[r2SCAN meta-GGA] (101̄1) hexagonal PtSn surface, half a plane of Pt termination above Sn: tensile surface stress τ averaged over in-plane directions = -0.2 N/m
[DD-RSH-CAM] 8H-silicon carbide, silicon-site boron, site 2b at 1/3 2/3 0.75 (remark: further charges may be stable): (0/1−) thermodynamic transition level above the valence band edge = 0.76 eV, (0/1−) thermodynamic transition level below the conduction band edge = 2.12 eV [lab value: SiC (6H, P63mc): defect level above the valence band 698 meV, or 0.698 eV (for B, acceptor, hexagonal-like site, photoluminescence)]